Computed values

Formula; Symmetry; Theory; Remark; Result
Hf10In6N; P-31m; PET-OMat-S (machine-learned potential); -; "shear modulus (Hill average) 37.71 GPa; Young's modulus (Hill average) 100.6 GPa; elastic constant C11 162.5 GPa; elastic constant C12 82.71 GPa; elastic constant C13 74.07 GPa; elastic constant C33 128.9 GPa"
SnGeSi4N8; Pm; GFN1-xTB (tight binding); without LO-TO splitting; highest zone-center phonon 909 cm⁻¹